Formula, Space group, Method, Absorption of a small sphere in water (400 to 700 nm) [μm²/μm³], Absorption of a small sphere in water (700 to 1350 nm) [μm²/μm³]
NbPd6Cu5, Cmmm, r2SCAN, 12, 3.2
Cr1 Ni2 Zn1, P4/mmm, r2SCAN, 12, 2.5
As3 Ba2 Pt1, Fmmm, r²SCAN+rVV10, 14, 5.7
Co2 Ru1 Sc8, C2/m, r2SCAN, 12, 5.3
Au1 Se2 Sn1, R-3m, r²SCAN+rVV10, 8.0, 5.2
Cu1 Ga6 Y1, P4/mmm, r2SCAN, 9.6, 3.5
Ba1 Cu1 Ga2 Si1, Imm2, r2SCAN, 13, 6.7
Co1 Ni1 Rh1, Imm2, r2SCAN, 11, 2.9